Computed values

| Crystal | Symmetry | Method | Remark | Energy of formation [eV per atom] |
|---|---|---|---|---|
| In2Al2AsBi3 | P3m1 | LAK | - | -0.09 |
| ordered Mg$_{0.25}$Cd$_{0.25}$Zn$_{0.5}$Te | I$\bar{4}$2m | DFT-LDA | doubtful: it includes the strain energy of another functional's geometry | -0.49 |
| BaPbWO$_6$ | P312 | MS1 | - | -1.97 |
| V$_6$PtCd | Pm$\bar{3}$ | MACE-MPA-0 (machine-learned potential) | - | -0.02 |
| SrRuIrS$_6$ | P312 | WC | doubtful: it includes the strain energy of another functional's geometry | -0.57 |
| LaIrGeN | P4/nmm | GGA-PBEsol | - | -0.94 |
| HfPtAu$_2$ | P4/mmm | r²SCAN | - | -0.42 |
| Hf$_3$Zn$_2$Sn | P4/mmm | DFT-LDA | - | -0.23 |
| ordered ZnSe$_{0.25}$Te$_{0.75}$ | P4/mmm | DFT-LDA | - | -0.20 |
| Y$_6$Ge$_3$Se$_2$S | C2/m | TPSS | doubtful: it includes the strain energy of another functional's geometry | -1.53 |
| ScZrAl4 | F-43m | DFT-LDA | - | -0.53 |
| CuIn2 | P4/nmm | vdW-DF-C09 | doubtful: it includes the strain energy of another functional's geometry | 0.07 |
| ordered Hf$_{0.5}$Ti$_{0.5}$PtW | Imm2 | HSE | - | -0.33 |
| CdHgZn2Te4 | R3m | GGA-PBEsol | - | -0.31 |
| TaWRu$_3$Co$_3$ | P4mm | GGA-PBEsol | - | -0.12 |
| CrFeCoSi | F$\bar{4}$3m | PET-OMat-S (machine-learned potential) | - | -0.24 |